First-principles data

BiSc3In2N6 [P3m1] | LDA | formation energy -1.05 eV per atom
LiF [P63/mmc] | r²SCAN+D3(BJ)-ATM | static dielectric constant 5.8 [experimental value: LiF (Fm-3m): static permittivity 9.27 (298 K, static field)]
LiIrS2 [#164] | GAM | lowest optical phonon at the zone centre (negative if imaginary) 133.1 cm⁻¹ | mean electronic relative permittivity 10.05 | long-wavelength refractive index (mean over directions) 3.170
Cd2Zn3S2Te3 [#160], +2.4% equibiaxial strain in (0001) | PBEsol | energy relative to the unstrained cell 8.733 meV/atom | mean in-plane stress, positive in tension 2.134 GPa